crystal; space group; theory; result
NbCo₄Ru; F4̄3m; r²SCAN; "saturation magnetic polarisation J_s 1.18 T; spin polarisation at the Fermi level -17 %"
PaI₄F; I4/m; r²SCAN+rVV10; "m_h (∥ ab) 2.5 m0; hole mass parallel to the c-axis 7.6 m0"
TaVW₄; P4/mmm; r²SCAN; "unscreened free-carrier plasma energy ħω_p 6.56 eV; smallest principal value of unscreened ħω_p 6.11 eV; lowest plasmon excitation energy 15.49 eV; LSPR quality factor −ε′/ε″ (λ = 633 nm) 0.04; solar absorptance α_s (opaque) 37 %; visible light transmittance of a 10 nm film 20 %"
Zr5SnSb2; I4/mcm; r²SCAN; "zz component of the Sn electric-field-gradient tensor in its principal axis system 14.4 ×10²¹ V/m²; Sn-site field-gradient asymmetry parameter 0.00; zz component of the Sb electric-field-gradient tensor in its principal axis system 13.2 ×10²¹ V/m²; Sb-site field-gradient asymmetry parameter 0.68; magnitude of the Sb quadrupole coupling constant 173 MHz; highest ν_NQR(Sb) 48.3 MHz"
BaCa₄Mg; P4/mmm; r²SCAN; "minimum Ca–Mg interatomic distance 3.44 angstrom; shortest Ca–Ca distance 3.88 angstrom; shortest Ba–Ba distance 4.02 angstrom"
ZrTa₃Nb₄; P4/mmm; r²SCAN; V/N 18.6 A^3/atom
YMg2Au4Al; R-3m; r²SCAN; "ε_1 at 633 nm -13; ε_2 at 633 nm 19"
Mg₆PdCd₂; P6̄2m; r²SCAN; "absorptive part of the interband relative permittivity at 0.5 eV 131; absorptive part of the interband relative permittivity at 0.75 eV 77; absorptive part of the interband relative permittivity at 1 eV 49; absorptive part of the interband relative permittivity at 1.25 eV 29; absorptive part of the interband relative permittivity at 1.5 eV 27; absorptive part of the interband relative permittivity at 2 eV 20"
Sc3Sb2; Pnma; r²SCAN; "magnitude of the Sc spin magnetic moment with spin-orbit coupling 0.19 Bohr magnetons; total spin magnetization with SOC 0.93 μB per formula unit"
NaScGa2I6; R3; r²SCAN+rVV10; V/N 37.2 A^3/atom
KCdSbSe₃; P2₁/m; r²SCAN+rVV10; "ΔE_hull 36 meV per atom; cohesion energy 2.94 eV per atom; ρ_calc 4.66 g/cm³; SOC-corrected formation energy -0.743 eV per atom"
Tl₅MnBr₈; C2; r²SCAN+U+rVV10; magnetic moment per atom 0.00 μ_B/atom